Calculations on I-42d CuGaTe2(103) on I-42d AgInSe2(103), fit 2 with r2SCAN+rVV10 (remark: not checked against measurements) yield a VBO (film − the substrate) of 0.77 eV and a CBO (film − the substrate) of 1.04 eV.